{"compound": "AlGaN2", "space_group": "Cm", "system": "cadmium atom occupying an aluminum lattice site (CdAl) (site 2 of 3), 1 in 9", "method": "r2SCAN", "total spin moment per cell [Bohr magnetons]": 1, "largest local magnetic moment (spin contribution) [Bohr magnetons]": 0.175}
{"compound": "S3Se2Zn5", "space_group": "Cm", "system": "neutral zinc vacancy (VZn) (site 4 of 5), 30-atom cell", "method": "vdW-DF2", "remark": "doubtful: the moment doesn't fit the electron count, so bands are partly filled on this k-mesh", "total spin moment per cell [Bohr magnetons]": 0.665, "largest local magnetic moment (spin contribution) [Bohr magnetons]": 0.145}
{"compound": "BiMn3O8", "space_group": "R-3m", "system": "carbon atom occupying an oxygen lattice site (CO) (next to 3 Mn), 1 in 16", "method": "PBE", "remark": "doubtful: the moment doesn't fit the electron count, so bands are partly filled on this k-mesh", "total spin moment per cell [Bohr magnetons]": 14.24, "largest local magnetic moment (spin contribution) [Bohr magnetons]": 2.662}
{"compound": "TiAsCl", "space_group": "P3m1", "system": "neutral As vacancy, under +1% of biaxial strain in the (0001) plane, 27-atom cell", "method": "PBE+D3(BJ)", "total spin moment per cell [Bohr magnetons]": 3, "largest local magnetic moment (spin contribution) [Bohr magnetons]": 0.469}